Simulation summary

amorphous Mg52Al34Si14 oxide was studied in HSE06 (remark: a learned potential made the glass), where its calculated gap with tail states equals 4.795 eV.
non-crystalline 63.6SiO2–29.9La2O3–6.5TiO2 (mol%) was studied in HSE06 (remark: a learned potential made the glass), where its calculated gap with tail states equals 5.206 eV.
non-crystalline Si0.86Mg0.14O1.423N0.291 was studied in r2SCAN (remark: a learned potential made the glass), where its calculated gap with tail states equals 3.640 eV.
Within HSE06, non-crystalline Si0.63Y0.19Mg0.18O0.936N0.526 (remark: a learned potential made the glass) is found to have a calculated gap with tail states of 4.463 eV.
Within HSE06, amorphous Si64Mg36 oxynitride with 12% N (remark: a learned potential made the glass) is found to have a calculated gap with tail states of 4.597 eV.
Within HSE06, non-crystalline Si0.49Sr0.44Ti0.07O1.254N0.204 (remark: a learned potential made the glass) is found to have a calculated gap with tail states of 3.900 eV.
non-crystalline Si0.77Al0.23O1.667N0.145 was studied in HSE06 (remark: a learned potential made the glass), where its calculated gap with tail states equals 5.555 eV.
non-crystalline Si0.9Y0.1O1.725N0.15 was studied in r2SCAN (remark: a learned potential made the glass), where its calculated gap with tail states equals 4.075 eV.
Within HSE06, amorphous Si63Y24La13 oxynitride with 38% N (remark: a learned potential made the glass) is found to have a calculated gap with tail states of 4.227 eV.
non-crystalline La0.4Si0.37Y0.17Ti0.06O1.025N0.46 was studied in HSE06 (remark: a learned potential made the glass), where its calculated gap with tail states equals 3.861 eV.
non-crystalline 52.9SiO2–19.9Sc2O3–14.7Y2O3–12.5Al2O3 (mol%) was studied in HSE06 (remark: a learned potential made the glass), where its calculated gap with tail states equals 5.596 eV.
non-crystalline 33.3Y2O3–25.4Al2O3–41.3SiO2 (mol%) was studied in HSE06 (remark: a learned potential made the glass), where its calculated gap with tail states equals 5.400 eV.